Computed values

| crystal | symmetry | system | theory | remark | result |
|---|---|---|---|---|---|
| w-AlN | - | O-vacancy pair (O_N–V_Al), charge +1, spin 3/2, about Cs symmetry, nucleus: Al with 4 N at 1.87 to 1.89 Å, 1.89 Å from the atom with the most spin, mean of 2 alike | PBEsol on HSE06 geometries | a state with opposed spins is lower; the ground state is unsure | ²⁷Al quadrupolar coupling constant 4.02 MHz; net spin within the atom's Voronoi cell 0.002 electrons |
| α-Al2O3 | R-3c | In on Al's site, charge +1, spin 1/2, about C1 symmetry, nucleus: Al with 6 O at 1.82 to 1.96 Å, 1.95 Å from the atom with the most spin | PBEsol on HSE06 geometries | the sign means little, as η is near 1 | ²⁷Al quadrupolar coupling constant 3.17 MHz |